DFT results

When MnFeCo2 in P4/mmm is calculated with PBE, the magnetic moment is 2.22 μ_B/atom.